Simulation summary

| crystal | space group | system | theory | remark | result |
|---|---|---|---|---|---|
| reaction 5 Al(CH3CH(CH2)CH3)3(g) + Ni(Me-amd)2(g) → NiAl3(s) + 2 Al(CH3CH(CH2)CH3)2(Me-amd)(g) + 11 CH3C(CH2)CH3(g) + 11/2 H2(g) | - | Me-amd: N,N'-dimethylacetamidinate | ωB97M-V with measured sublimation enthalpies and rev-vdW-DF2's formation energy of the solid | this method missed its lab check | ΔrH(298 K) 1.61 eV |
| hydroxylated β-Ga2O3(010) with 5.8 terminal and 5.8 bridging OH/nm² | - | reaction O-GaMe2* + O → O-GaOMe* + Me (ligand's substitution by a radical; following O-H* + GaMe3 → O-GaMe2* + CH4; the grafted Ga is bonded to one O and one OH of the surface), periodic surface cell, 1.37 nm² | rev-vdW-DF2//r2SCAN+rVV10 | not checked against measurements; a lower path may exist | barrier height referenced to the adsorbed state 0.35 eV; saddle-point energy relative to the separated reactants -0.33 eV |
| clean (110) surface of tungsten | - | O atom (in C4O4W; bonded to C, and to W of the surface) of the adsorbed product of the step W(CO)5* → W(CO)4* + CO* (earlier: W(CO)6 dissociates at its bond to CO), 0.88 nm⁻² coverage | PBEsol ΔSCF on r2SCAN+rVV10 geometries | its lab check passed, but had no case like this; the product may have lower forms | O 1s binding energy (referenced to the Fermi level, calibrated to one measured line) 530.91 eV |
| Si vacancy near the interface of pseudomorphic Si0.75Ge0.25 on Si(001) | - | 3.4 Å from interface 1 on the Si0.75Ge0.25 side | TASK | one site in one model; a nearby site is lower; a lower state of another sort isn't counted; the same calculation in HSE06 missed its lab check | defect transition level (0/-2) above EV of Si0.75Ge0.25 0.22 eV |
| OH-covered a-Ta2O5 with 4.7 OH nm⁻² | - | reaction O-H* + O-Hf(NEtMe)3* → (O)2Hf(NEtMe)2* + HNEtMe (later ligand exchange; following O-H* + Hf(NEtMe)4 → O-Hf(NEtMe)3* + HNEtMe; the grafted Hf is bonded to one O and one OH of the surface), periodic surface cell, 1.27 nm² | RPBE//r2SCAN+rVV10 | r2SCAN+rVV10 missed its lab check on barriers; may be largely strain; one patch of a glass that a learned potential made | activation energy (largest minimum-to-saddle rise) 0.08 eV; activation energy of the reverse reaction starting from the adsorbed products 1.19 eV; overall kinetic barrier for reaction and desorption (largest cumulative climb between any state and a later one) 0.08 eV |
| SiH3SiH2 adsorbed on Ni/Si-terminated NiSi(111) precovered with 8.6 CO per nm² | - | 1.16 nm² cell | rev-vdW-DF2 | this method missed its lab check on clean surfaces; the surface itself rearranges; the layer rearranges into a higher form than its reference, and a lower one may exist | E_form using SiH4 gas and H2 gas as references 0.24 eV; E_ads − E_ads(clean surface), positive if weaker 1.23 eV |
| elementary step cyclo[C(CH2CH3)(SiI3)CHCHCHCH]* → cyclo[C(CH2CH3)(SiI2)CHCHCHCH]* + I* on the Co/Si-terminated CoSi2(110) surface | - | - | RPBE//rev-vdW-DF2 | further bonds break past the saddle | apparent activation barrier, referenced to the gas-phase reactant 0.52 eV |
| hydroxylated monoclinic HfO2(-111), with 2.3 terminal OH and 2.3 bridging OH per nm² | - | band of the antisymmetric Mo-O stretch of O bonded to Hf and Mo (mixed with the bend of OH bonded to two Hf; the lower in wavenumber of 2 such; one mode per cell) at the reacting site after the step O-H* + O-MoO2Cl* → (O)2MoO2* + HCl (earlier: MoO2Cl2 binds at O-H and loses Cl as HCl), 1.3 nm² cell | rev-vdW-DF2 | such values missed their lab check in r2SCAN+rVV10; other bonds also changed, which the equation doesn't show; the product may have lower forms | band position (harmonic approximation) 700 1/cm |
| reaction Ni(CH2CHCH2)Cp(g) → Ni(s) + 11/2 C(s) + 5/2 CH4(g) | - | - | r2SCAN+rVV10//rev-vdW-DF2 | this method missed its lab check, putting depositions too far uphill | ΔEel for the reaction -4.53 eV; reaction free energy at 200 °C with each gas at 1 bar -5.25 eV; reaction free energy at 300 °C with each gas at 1 bar -5.39 eV; reaction free energy at 400 °C with each gas at 1 bar -5.52 eV |
| gas-phase dissociative electron attachment e⁻ + ScPhCl2 → ScPhCl⁻ (rearranged) + Cl | - | - | CCSD(T)//ωB97X-D3(BJ) | not checked against measurements | Eth (thermochemical, 0 K) 4.20 eV |
| Ru | No. 194 | cleavage through a sheet of Co on Ru sites in the (0001) plane, 7.9 Co atoms/nm² (1 per 2 primitive surface cells), charge-neutral supercell, cleaved between atomic layers 2.13 Å apart | r2SCAN+rVV10 on r2SCAN geometries | not checked against measurements | relaxed work of separation W_sep (both surfaces combined) 6.04 J m-2 |
| additional tin atom in the amorphous Ni60Nb40 matrix | - | relaxed from the largest voids, site-averaged | DFT (r2SCAN) | this method missed its lab check; a learned potential made the glass; other atoms move most in some hops; single hops understate the barrier to diffusion | minimum single-hop barrier 1.49 eV |
| thermal Rh ALD on a Rh(111) surface with MeCpRh(CHD) as precursor and H2O2 as co-reactant | - | doses: 10 Pa for 2 s then 100 Pa for 10 s, with 5 s purges, chd: 1,3-cyclohexadiene | a mean-field microkinetic model on optB88-vdW//rev-vdW-DF2 (worse than guessing on published processes) | this model missed its lab check; the model has no sink for the precursor's carbon, so any that stays limits growth; no sign that the precursor is stable | upper edge of the ALD window within the scanned range of 50 to 400 °C 400 °C |
| aqueous cleavage of the Si-O bond of Si(OH)2-O in the ring Si(OH)2O(SiH2O)4 (a cluster model of SiO2) by H3PO4 with H3O⁺ | - | 3 extra explicit H2O, [preassociated etchant] = 1 M, associative mechanism | ωB97M-V/SMD//B3LYP-D4 | this method missed its lab check; in ωB97M-V/SMD it lies below a neighboring minimum, so is no barrier from that side; the vibrations don't confirm a saddle | ΔG(separated reactants → Si-O cleavage TS3) at 25 °C 61.7 kJ/mol |
| clean c-TaN(100) with a distorted structure | - | surface Ta atom (bonded to H and 5 N; 0.7 Å below the adsorbate-free surface's top heavy atom; one of 2 alike) beside intact adsorbed SiH2(NHtBu)2, 0.65 nm⁻² coverage | r2SCAN+rVV10 | the thin slab distorts; the surface is metastable, as it has a lower form | interatomic distance between bonded Ta and H atoms 2.01 angstrom; min. Ta-N bond distance 2.17 angstrom; maximum Ta–N bond length 2.38 angstrom |
| one adsorbed Re atom on an Ir(100) substrate | - | - | r2SCAN+rVV10 | this method missed its lab check on barriers | surface migration energy by the hopping mechanism, easiest direction 1.619 eV; activation barrier for atomic exchange between the adatom and the surface layer 0.784 eV |
| hexagonal La2O3(0001) hydroxylated to 10.0 OH groups per nm² | - | band of the antisymmetric La-O stretch of OH bonded to three La (mixed with the bend of OH bonded to three La; one mode per cell) at the reacting site before the step O-H* + SiMe3(NMe2) → O-SiMe3* + HNMe2, supercell cross-section 1.2 nm² | DFT (PBEsol) | one of several forms of this termination | ⟨d⟩ of the stretching bonds 2.485 angstrom |
| gaseous InOI | - | name: iodooxoindium | G0W0@ωB97X-D3(BJ)//ωB97X-D3(BJ) | not checked against measurements | binding energy of occupied level 2 counted down from the HOMO, degenerate levels counted once 10.8 eV; binding energy of occupied level 3 counted down from the HOMO, degenerate levels counted once 11.1 eV; binding energy of occupied level 4 counted down from the HOMO, degenerate levels counted once 13.6 eV; binding energy of occupied level 5 counted down from the HOMO, degenerate levels counted once 21.9 eV; binding energy of occupied level 6 counted down from the HOMO, degenerate levels counted once 23.8 eV; binding energy of occupied level 7 counted down from the HOMO, degenerate levels counted once 25.8 eV |
| (0001) face of bare rhenium | - | ordered monolayer of the thiol C12H26S (R-SH → RS* + ½ H2, R = dodecyl), coverage 3.81 molecules nm⁻², 1 per surface cell | BEEF-vdW on rev-vdW-DF2 geometries | not checked against measurements | average reaction energy per adsorbate (uncoated surface and gas as reference, negative = favourable) -2.48 eV; work function of the bare surface 5.24 eV |
| wurtzite AlN | P63mc | Ge on Al's site next to Zr on Al's site, charge -1, spin 1/2, about Cs symmetry | r2SCAN on HSE06 geometries | - | total spin-up minus spin-down population of the Al atoms 0.14 electrons; total spin-up minus spin-down population of the Ge atoms 0.13 electrons; total spin-up minus spin-down population of the N atoms 0.26 electrons; total spin-up minus spin-down population of the Zr atoms 0.47 electrons |
| amorphous indium gallium zinc oxide (In:Ga:Zn = 2:1:1 in atomic ratio) with interstitial chlorine | - | averaged over sites | HSE06 (relaxed in HSE06) | a learned potential made the glass; not checked against measurements; a lower hop is often missed; one hop doesn't show how mobile it is; the sites that gave a value needn't be typical | lowest single-jump migration energy of Cl (charge -1) 1.64 eV |
| ordered Ga0.25Al0.75P | No. 215 | hydrogen atom occupying a phosphorus lattice site, ordered alloy | hybrid DFT (HSE06) | - | transition level ε(+2/0) measured from the VBM 1.04 eV; transition level ε(+2/0) measured down from the CBM 1.27 eV |
| amorphous indium gallium oxide with an atomic In:Ga ratio of 1:2 | - | In atom (bonded to 6 O; 2.45 Å from the defect) at an O vacancy holding two H (charge +2; as one H on metal and a hydroxyl; the missing O was bonded to 2 In and 1 Ga; nearest metals Ga at 1.9 Å, In at 2.7 Å, Ga at 3.0 Å, Ga at 3.2 Å and In at 3.4 Å) | HSE06 on r2SCAN geometries | such values missed their lab check, which had only other elements; a learned potential made the glass | QCC C_Q for In-115 -136 MHz |
| NbSi2 (niobium silicide) | No. 180 | free-standing 0.82 nm diameter [10-10] nanowire, 30-atom Nb10Si20 repeat unit | DFT (r2SCAN) | not checked against measurements; magnetic here, unlike the bulk, perhaps spuriously | energy ΔE above the bulk crystalline phase (T = 0 K) 0.903 eV atom⁻¹; excess energy normalized by the nominal surface area at 0 K 2.02 J m-2 |